Computed values

formula & symmetry & system & theory & remark & result \\
\hline
gas-phase reaction WF6 + Si(OH)(NH2)3 → W(OSi(NH2)3)F5 + HF & - & second reactant: a molecular model of a silanol on nitride; surface modeled: silicon nitride & PBE0-D3(BJ)//ωB97X-D3(BJ) & not checked against measurements & reaction enthalpy ΔH$_r$ (298 K) -34.0 kJ mol⁻¹ \\
amorphous InGaZnO4 with 6.9 OH per nm² & - & surface In atom (bonded to 5 O, and to Cl of the adsorbate; 1.2 Å below the adsorbate-free surface's top heavy atom) beside reacted TaCl5 (split into Cl4Ta (on In and O) and Cl (on Ga)), coverage 0.86 per nm² & r²SCAN+rVV10 & one small patch, and a learned potential made the glass; the surface is metastable, as it has a lower form; other products may be lower & length of the shortest indium–oxygen bond 2.07 angstrom; length of the longest indium–oxygen bond 2.26 angstrom; In–Cl bond length to the adsorbate 2.67 angstrom \\
three-coordinate Sb bonded to three C atoms in place of a dangling-bond Si near the boundary between SiO$_2$ and the ±(0001) faces of 4H-SiC & - & 4H-SiC(0001) Si-face/SiO$_2$, interface no. 1, 0.8 Å on the semiconductor side & HSE06 hybrid DFT & one site in one model; not checked against measurements & passivation reaction energy (negative if exothermic) exchanging atoms with rhombohedral Sb and Si (Fermi level at mid-gap of 4H-SiC) 1.08 eV \\
aluminium antimonide & - & Ga dopant on an Al site (Ga$_\text{Al}$), uncharged & PBEsol (partly with r²SCAN force constants) + T-matrix and Boltzmann transport & the same calculation in r2SCAN missed its lab check & threshold defect concentration (10% decrease in lattice thermal conductivity κ$_{lat}$, 300 K) 4.9e+19 cm⁻³; threshold defect concentration (50% decrease in lattice thermal conductivity κ$_{lat}$, 300 K) 7.7e+20 cm⁻³ \\
Al vacancy on Al/Y-terminated D019 Al3Y(0001) & - & without surface reconstruction & r2SCAN meta-GGA & not checked against measurements; this ideal face wouldn't be stable in equilibrium & E$_{form}$^eff (T = 300 °C, vs. bulk crystal at exact stoichiometry) 0.37 eV \\
β-trisilicon tetranitride & - & Bi dopant on a Si site (Bi$_\text{Si}$) & r2SCAN meta-GGA & - & Bi local moment for q = -2 (PAW sphere) 0.44 μ_B \\
surface dissociation step CN(ad) → C(ad) + N(ad) on NiSi(111), Ni/Si termination & - & - & r²SCAN+rVV10//rev-vdW-DF2 & not checked against measurements; the surface itself rearranges & reaction energy E$_{rxn}$, non-interacting separate adsorbates -0.42 eV \\
H⁺ fragment ion production via e⁻ + CHF$_2$OCH$_3$ → CH$_3$OCF$_2$ + H⁺ + 2e⁻ in the gas phase & - & parent molecule: difluoromethyl methyl ether & B2GP-PLYP-D3(BJ)//ωB97X-D3(BJ) & this method's mean absolute error is over its lab check's limit & thermodynamic energy threshold E$_{thr}$ at 0 K 17.88 eV \\
hydrogen-covered Si(001)-(2×1) surface, apart from the reaction site, with one carbon atom in the nearest equivalent top-layer site that has no bond to the reaction site & - & reaction Cl* + H* → HCl(g) (recombinative desorption) at the two atoms of one dimer (Si-Cl and Si-H), 2.36 nm² supercell & transition-state theory on HSE06-D3(BJ)//r²SCAN+rVV10 with a CCSD(T) cluster correction & r2SCAN+rVV10 missed its lab check on barriers; the products lie above the transition state; the saddle may be that of another motion & log10[k(400 °C)/s⁻¹] -6.9; log10[k(600 °C)/s⁻¹] -2.1; log10[k(800 °C)/s⁻¹] 0.9; log10[k(1000 °C)/s⁻¹] 2.9 \\
hydrogenated amorphous carbon (a-C:H) with 36% H (modelled as C96H54) & - & one H2O molecule, at one cell's bottleneck, in a ring of 26 C atoms, centred 1.39 Å from the nearest atom of the undisturbed glass, closest contact H to H 1.83 Å & PBE0-D3(BJ) on r²SCAN+rVV10 geometries & not checked against measurements; the glass is a bond-switching model; for the intact gas, which may also react with the glass & E$_a$ for permeation (highest transition state on the easiest route through the glass vs. the free gas) 1.54 eV; activation energy for diffusion, from the most stable site to the top of the easiest path through the glass 1.91 eV \\
electron-attachment-induced fragmentation of vapor-phase SnH$_2$Cl into SnHCl⁻ and neutral H & - & - & r²SCAN-D4//ωB97X-D3(BJ) & not checked against measurements & thermodynamic energy threshold E$_{thr}$ at 0 K 0.16 eV \\
gas-phase reaction between WOCl$_4$ and SiH$_2$Cl$_2$ yielding the addition product W(SiH$_2$ClO)Cl$_5$ & - & - & PW6B95-D3(BJ)//ωB97X-D3(BJ) & not checked against measurements & enthalpy of activation at 298 K (singlet pathway, from separated reactants) 74.5 kJ mol⁻¹ \\
wurtzite GaN with Sc on 41.7% of the cation sites, with the dopants filling adjacent basal planes in turn & - & stress-free, Ga28Sc20N48 cell & DFT-LDA & not checked against measurements & ε$_⊥$^S (static, E ⊥ c) 11.45; clamped static relative permittivity along the c axis 12.56 \\
an α-In2Se3-type monolayer of Ga2S3 & - & at +2% biaxial strain, uniform polarization reversal at fixed lattice, starting with the fourfold metal below and sixfold above, s is the path length over all atoms & r²SCAN+rVV10 & not checked against measurements & height of the middle anion above the metals' mean at s = 2.14 Å 0.00 Å \\
wurtzite AlN with Dy on 4.17% of the cation sites & - & stress-free, one quasi-random Al46Dy2N48 cell & DFT-LDA & not checked against measurements & a 3.117 angstrom; c lattice parameter 4.973 angstrom \\
SiCl(CH$_3$)$_3$(ads) → Si(CH$_3$)$_3$(ads) + Cl(ads) on the Ni(111) surface & - & - & harmonic transition-state theory on rev-vdW-DF2 & this method missed its lab check on barriers & log10 k$_{fwd}$ (s⁻¹) at 200 °C 4.8; log10 k$_{fwd}$ (s⁻¹) at 300 °C 6.0; log10 k$_{fwd}$ (s⁻¹) at 400 °C 6.9; log10 of the reverse rate constant in s⁻¹ at 300 °C, per site at unit coverages -0.1; base-10 logarithm of the reactive sticking coefficient at 300 °C -5.2 \\
boron monoarsenide & F$\bar{4}$3m & Frank partial bounding an intrinsic stacking fault, partial with b = 1/3⟨111⟩ bounding a (111) stacking fault, ξ ∥ ⟨110⟩, lowest-energy core of those found, dipole supercell with cores 14 Å apart & r2SCAN meta-GGA & not checked against measurements & shortest B-As bond length at the As core 2.00 angstrom; largest B–As bond distance at the As core 2.34 angstrom; shortest As–As bond in the As dislocation core 2.54 angstrom; max. As-As bond length, As core 2.71 angstrom \\
the gas-phase dissociation BH(OiPr) → B(OiPr) + H & - & - & CCSD(T)//ωB97X-D3(BJ) & not checked against measurements & bond strength (BDE, 0 K) 2.29 eV \\
2H-tungsten(IV) selenide & - & As interstitial (As$_\text{i}$) & DD-RSH-CAM & a lower state may be missing; may be too deep; this method missed its lab check & (0/-1) level relative to the valence band maximum 0.52 eV; (0/-1) level's depth below the conduction band minimum 0.99 eV \\
gaseous MoO(OSi(OSiH3)3)(CH3O)Br2 & - & - & ωB97X-D3(BJ) & - & electric dipole moment 3.30 D \\
wurtzite ZnO & P63mc & Y on Zn's site, in its lowest form at each charge & r2SCAN meta-GGA & not checked against measurements & lowest eigenvalue of the elastic dipole tensor in charge state +1, with the Fermi level at the VBM (positive for lattice expansion) 8.1 eV; middle eigenvalue of the elastic dipole tensor, charge state +1, E$_F$ at the valence band maximum (positive for lattice expansion) 12.5 eV; highest elastic dipole principal value for the defect with charge +1, Fermi level at the top of the valence band (expansion positive) 12.5 eV \\
aqueous cleavage of the Si-O bond of Si(OH)2-O in the ring Si(OH)2O(Si(OH)2O) (a cluster model of strained SiO2) by HF & - & 3 additional explicit water molecules, 1 M etchant, associative mechanism & DLPNO-CCSD(T)/CBS//B3LYP-D4 plus ωB97M-V/SMD solvation & this method missed its lab check & Gibbs free energy barrier at 25 °C (largest rise from the reactants or any preceding minimum) 33.1 kJ mol⁻¹; lg(k/s⁻¹) per bond from Eyring theory at 25 °C and c(etchant) = 1 mol/L 7.0 \\
wurtzite GaN doped with 25% Sc on the cation sites, with the dopants aligned in continuous columns along the c axis & - & stress: 0, cell: Ga$_{36}$Sc$_{12}$N$_{48}$, polarization switching: homogeneous, path: via layered hexagonal & r2SCAN meta-GGA & the same calculation in r2SCAN+rVV10 missed its lab check; real films switch at far lower fields & intrinsic switching field from the maximum slope of the energy path, forward 30.3 MV/cm; theoretical intrinsic coercivity from the steepest slope of the polarization-reversal path, backward 29.9 MV/cm \\
Zn-doped Ru(10$\bar{1}$0) (one substitutional dopant, site 4.6 Å below the surface) & - & - & RPBE on rescaled rev-vdW-DF2 geometries & the same calculation in rev-vdW-DF2 missed its lab check on pure metals & ΔE$_{sub}$ (Zn from Zn(s), Ru to Ru(s)) 0.47 eV \\
non-crystalline HfO$_2$ layer over a non-crystalline Al$_2$O$_3$ underlayer & - & Hf atom (bonded to 1 H at 1.90 Å and 7 O at 2.00 to 2.73 Å; bonded to the added H; 1.1 Å into the amorphous HfO2 from the interface) at interstitial H (charge -1; 0.1 Å into the amorphous HfO2 from the interface) in a stack & HSE06 ΔSCF & atoms' shifts narrowly missed their lab check; one small model of the interface; includes a wider rearrangement of the stack; the frozen core made Hf's shifts 21% too large in test molecules & Hf 4f BE shift vs. the same atom without the defect -0.65 eV \\
gas-phase ligand-exchange reaction ZrF$_4$ + Al(CH$_3$)$_3$ → Zr(CH$_3$)F$_3$ + Al(CH$_3$)$_2$F & - & - & r²SCAN-D4//ωB97X-D3(BJ) & not checked against measurements & reaction enthalpy ΔH$_r$ (298 K) 18.5 kJ mol⁻¹ \\
Si-Si scission by H2O(l) (Si model cluster: Si(SiH$_3$)F$_2$-SiH$_3$) & - & 3 additional explicit water molecules, pure water, associative mechanism & LC-ωPBE-D3(BJ)/SMD//B3LYP-D4 & this method missed its lab check; the change with temperature is unreliable & per-bond log10 TST rate (rate in s⁻¹) in water alone at T = 80 °C -1.9; per-bond log10 TST rate (rate in s⁻¹) in water alone at T = 160 °C -0.7 \\
OH-terminated amorphous SiO$_2$ (4.1 OH nm⁻²) & - & reaction O-H* + HfCl4 → O-HfCl3* + HCl at a full inhibitor layer of dichlorodimethylsilane (bound by SiMe2Cl2 + H* → SiC2H6Cl* + HCl; 2.8 per nm²), 1.45 nm² surface unit cell, gas-phase pressure of 10 Pa & transition-state theory on HSE06-D3(BJ)//r²SCAN+rVV10 & not checked against measurements; one patch of a glass that a learned potential made; the slab has a lower form; with estimated vibrations & Arrhenius activation energy of the reaction from the adsorbed state at 250 °C 0.80 eV; lg(k/s⁻¹) for the reaction starting from the adsorbed state, 250 °C 5.4; log10 of the back-reaction rate constant in s⁻¹ at 250 °C 9.7; Arrhenius activation energy for desorption of the gaseous product at 250 °C 0.32 eV; lg(k$_{des}$/s⁻¹) for gaseous product desorption, T = 250 °C 12.5; log10 of the reactive sticking probability at 250 °C -6.2 \\
gas-phase dissociation GeMe2I → GeMe2 + I & - & - & ωB97M-V//ωB97X-D3(BJ) & not checked against measurements; a structure keeps a stray imaginary mode & bond strength (BDE, 0 K) 1.78 eV \\
GaP(110) clean surface & - & reaction N (adatom) + P (top layer) → N (top layer) + P (adatom) (an adatom's exchange into the top layer), 1.25 nm² supercell & r²SCAN+rVV10 & - & zero-point correction to the activation barrier (from an intermediate) -0.03 eV; ZPE contribution to the reaction energy ΔE -0.03 eV \\
fluorinated monoclinic HfO2(-111), with 18.3 F per nm² & - & surface Hf atom (bonded to 5 F and O, and to O of the adsorbate; 0.8 Å below the adsorbate-free surface's top heavy atom) beside intact adsorbed acetylacetone (enol), coverage 0.76 per nm² & HSE06 ΔSCF on r²SCAN+rVV10 geometries & its lab check passed, but had no case like this; the surface is metastable, as it has a lower form; a bond of the surface opens; less sure for a transition metal in a compound & XPS chemical shift of Hf 4f7/2 from the substrate component 1.93 eV \\
elemental silicon & - & pair made of the C interstitial and the F interstitial (C$_\text{i}$–F$_\text{i}$), charge 0, Cs symmetry, local vibrational mode: the 2nd highest of 3 & r2SCAN meta-GGA & - & kinetic energy distribution (KED) fraction for the C atom in the defect 0.78; fraction of the mode's kinetic energy on a Si atom 1.65 Å from the defect's F atom 0.10; fraction of the mode's kinetic energy on a Si atom 1.87 Å from the defect's C atom 0.07; fraction of the mode's kinetic energy on a Si atom 1.85 Å from the defect's C atom 0.05; angle between ⟨111⟩ and the displacement of the defect C atom 1 deg \\